DFT results

r2SCAN with HSE06 band edges predicts that Sc incorporated on the Nb sublattice in ferroelectric LiNbO$_3$ (in the growth that favours it most, with chemical potentials relative to the elements of -8.06 eV for Sc and -7.72 eV for Nb) (remark: not checked against measurements) has a formation energy at the VBM for charge state +4 of -0.54 eV, a formation energy at the VBM for charge state +3 of 0.50 eV, a formation energy at the VBM for charge state +2 of 1.12 eV, a formation energy at the VBM for charge state +1 of 2.17 eV, a formation energy at the VBM for charge state -1 of 5.06 eV and a formation energy at the VBM for charge state -2 of 6.27 eV. r2SCAN with HSE06 band edges gives Pb on Si's site in HfSiO4 (space group I41/amd) (in the growth that favours it most, with chemical potentials relative to the elements of -1.45 eV for Pb and -7.1 eV for Si) (remark: not converged with the cell's size; not checked against measurements) a formation energy at the VBM for charge state 0 of 3.91 eV, a formation energy at the VBM for charge state -1 of 8.11 eV, a formation energy at the VBM for charge state -2 of 12.38 eV and an energy of defect formation with the Fermi level at the gap centre of 3.91 eV.